First-principles data

Within r²SCAN+rVV10, CuBaSbH in P4/nmm, tetragonal is found to have a spectral width of the transparent region above the lowest plasmon frequency of 0.33 eV, a spectral width of the hyperbolic region of 0.23 eV, a C* of 8, a lightness index L* of 60, a CIELAB red–green component of 2 and a b* component in CIE L*a*b* color space of -8.

TaBa2O4 in P4/mmm, tetragonal was studied in r2SCAN, where its spectral width of the transparent region above the lowest plasmon frequency equals 2.70 eV, its spectral width of the hyperbolic region equals 0.29 eV, its C* equals 42, its lightness index L* equals 25, its CIELAB red–green component equals 42 and its b* component in CIE L*a*b* color space equals -5.

Within r²SCAN+rVV10, Bi6LaSr7Br2 in Fm-3m, cubic is found to have a spectral width of the transparent region above the lowest plasmon frequency of 0.00 eV, a spectral width of the hyperbolic region of 0.00 eV, a C* of 9, a lightness index L* of 50, a CIELAB red–green component of -3 and a b* component in CIE L*a*b* color space of -9.

Within r2SCAN, Na4Li8Sn3Sb in Pm-3m is found to have a spectral width of the transparent region above the lowest plasmon frequency of 0.67 eV, a spectral width of the hyperbolic region of 0.00 eV, a C* of 29, a lightness index L* of 44, a CIELAB red–green component of -6 and a b* component in CIE L*a*b* color space of -29.

Within r²SCAN+rVV10, Sr2NbO4 in I4/mmm is found to have a spectral width of the transparent region above the lowest plasmon frequency of 2.61 eV, a spectral width of the hyperbolic region of 0.55 eV, a C* of 5, a lightness index L* of 31, a CIELAB red–green component of -3 and a b* component in CIE L*a*b* color space of -4.

Within r²SCAN+rVV10, Mn2LuPbTe8 in Amm2, orthorhombic is found to have a spectral width of the transparent region above the lowest plasmon frequency of 0.00 eV, a spectral width of the hyperbolic region of 0.78 eV, a C* of 16, a lightness index L* of 60, a CIELAB red–green component of -5 and a b* component in CIE L*a*b* color space of -15.

Within r2SCAN, Ti5Mg2N7 in C2/m, monoclinic is found to have a spectral width of the transparent region above the lowest plasmon frequency of 0.00 eV, a spectral width of the hyperbolic region of 0.00 eV, a C* of 6, a lightness index L* of 51, a CIELAB red–green component of 2 and a b* component in CIE L*a*b* color space of -5.

Within r²SCAN+rVV10, Sn2MgS4 in Fd-3m, cubic is found to have a spectral width of the transparent region above the lowest plasmon frequency of 1.08 eV, a spectral width of the hyperbolic region of 0.00 eV, a C* of 13, a lightness index L* of 57, a CIELAB red–green component of -1 and a b* component in CIE L*a*b* color space of -13.

Within r²SCAN+rVV10, Bi2O4F in C2/c is found to have a spectral width of the transparent region above the lowest plasmon frequency of 0.51 eV, a spectral width of the hyperbolic region of 0.00 eV, a C* of 7, a lightness index L* of 47, a CIELAB red–green component of -6 and a b* component in CIE L*a*b* color space of -3.

Within r2SCAN, Zr3Li2N4 in R-3m, rhombohedral is found to have a spectral width of the transparent region above the lowest plasmon frequency of 0.24 eV, a spectral width of the hyperbolic region of 0.96 eV, a C* of 50, a lightness index L* of 85, a CIELAB red–green component of 10 and a b* component in CIE L*a*b* color space of 49.

Within r2SCAN, SrTi3N4 in R-3m is found to have a spectral width of the transparent region above the lowest plasmon frequency of 0.00 eV, a spectral width of the hyperbolic region of 0.00 eV, a C* of 12, a lightness index L* of 49, a CIELAB red–green component of 4 and a b* component in CIE L*a*b* color space of -11.

Ni2CaSrH6 in P4/mmm, tetragonal was studied in r2SCAN, where its spectral width of the transparent region above the lowest plasmon frequency equals 0.12 eV, its C* equals 18, its lightness index L* equals 43, its CIELAB red–green component equals -3, its minimum plasma energy over polarizations equals 4.97 eV and its intermediate principal plasma energy normalized to the largest equals 0.98.